Simulation summary

[r2SCAN meta-GGA] In4Al3PAs6 in R3m, Ti substituting for In (site 1 of 4), 1 in 12: substitutional energy = 0.07 eV
[BEEF-vdW] Ge8Si3Sn3 in Cm, In(Ge) (site 5 of 8), 1 in 16 (remark: doubtful: it includes the strain energy of another functional's geometry): substitutional energy = 0.42 eV
[DFT (PBEsol)] Hf2Ni4Sb4Zr in I-42m, Co(Ni), 1 in 16 (remark: doubtful: the moment doesn't fit the electron count, so bands are partly filled on this k-mesh): total magnetization of the cell = 0.553 Bohr magnetons, largest local spin magnetic moment μ_spin = 0.313 Bohr magnetons
[DFT (PBEsol)] C2InNb4Ni in P-6m2: density of states within about 0.4 eV of the Fermi energy = 0.500 states/eV per atom